Simulation summary

crystal; space group; method; atomic volume [Å³ per atom]
In1 Na1 O6 Zr2; #148; r2SCAN+rVV10; 15
CsLaTe2I; P-3m1; r2SCAN+rVV10; 46